Zn substituting for Co in TaCo2Al (space group Fm-3m) (1 in 16) was studied in DFT (r2SCAN) (remark: doubtful: the average over energy may be far from the value at the Fermi level itself, and can even change the other way), where its DOS within ~0.4 eV of EF equals 0.226 states/eV per atom and its spin polarisation of the electronic states near the Fermi level equals 60.69 %.
Within rev-vdW-DF2, Ni3Cu3S8 (space group R-3m) is found to have a DOS within ~0.4 eV of EF of 0.667 states/eV per atom.
Within vdW-DF-cx, Mn substituting for V (site 6 of 6) in MgV2O4 (space group P3m1) (1 in 12) is found to have a DOS within ~0.4 eV of EF of 0.601 states/eV per atom, a spin polarisation of the electronic states near the Fermi level of 88.34 %, a net μ_spin per cell of 25.88 μB and a largest single-site spin moment (m_max) of 4.408 μB.
Within DFT (LDA), a neutral Ag-on-Au antisite (site 3 of 4) in Au9AgIn2 (space group P4/mmm) (24-atom cell) is found to have a DOS within ~0.4 eV of EF of 0.311 states/eV per atom.